r²SCAN+rVV10 gives Fm-3m LaS(100) on P-6m2 WC(10-10) a work of separation of 2.78 J/m², a shortest distance across of 2.91 Å and a contact potential of -3.40 eV.

r²SCAN+rVV10 predicts that the cubic TaN(100)/tetragonal Zr2Ni(101) interface has a work of separation of 3.48 J/m², a shortest distance across of 2.15 Å and a contact potential of -0.61 eV.

r²SCAN+rVV10 gives RuAl(110) on C-terminated MoC(0001) a work of separation of 5.90 J/m², a work of adhesion (at most twice the metal's surface energy) of 5.40 J/m², a contact angle of 0 degrees and a spacing of 1.51 Å.

r²SCAN+rVV10 gives Fd-3m PrPt2(100) on P4/nmm WO3(001) (remark: this method failed a lab check: work of separation) a work of separation of 2.65 J/m².

r²SCAN+rVV10 gives the tetragonal Ba3SiO5(112)/C-type Gd2O3(110) interface a work of separation of 1.19 J/m², a shortest distance across of 2.27 Å and an interface dipole of -1.21 eV.

r²SCAN+rVV10 predicts that Sc(0001) on Ti2N(110) (anti-rutile structure) has a work of separation of 3.15 J/m², a work of adhesion (at most twice the metal's surface energy) of 3.00 J/m², a contact angle of 0 degrees and a spacing of 1.73 Å.

r²SCAN+rVV10 predicts that Sr(111) on Mo-terminated Mo3Si(001) has a work of separation of 1.89 J/m², a work of adhesion (at most twice the metal's surface energy) of 0.86 J/m², a contact angle of 0 degrees and a spacing of 2.11 Å.

r²SCAN+rVV10 predicts that Fd-3m HfW2(111) on R3m Sb2TeSe2(0001) (remark: this method failed a lab check: work of separation) has a work of separation of 2.60 J/m².